Calculations on an O atom (bonded to C and Si; accepting an H bond from O; one of 3 alike) of intact adsorbed Si(OEt)4 on OH-terminated amorphous InGaZnO4 (6.9 OH nm⁻²) (θ = 0.86 nm⁻²) with HSE06 ΔSCF on r2SCAN+rVV10 geometries (remark: not checked against measurements; one small patch, and a learned potential made the glass; the surface is metastable, as it has a lower form; partly dissociated, with a bond stretched by over 18%; a bond of the surface opens) yield a shift in oxygen 1s binding energy from that of oxygen bonded to carbon and silicon in tetraethoxysilane vapour of -1.44 eV.